crystal, system, theory, remark, share of the named motion in the band [%]
Q³ α-cristobalite SiO₂(101) surface (4.9 SiOH nm⁻²), "band of the Hf-N stretch of NH2 bonded to Hf (mixed with the motion of the slab's own bonds; one mode per cell) at the reacting site after the step O-HfCl3* + NH3 → O-HfCl2(NH2)* + HCl (earlier: HfCl4 binds at O-H and loses Cl as HCl), 1.6 nm² cell", r2SCAN+rVV10, "the product may have lower forms; less sure, as it couples to atoms that were held", 43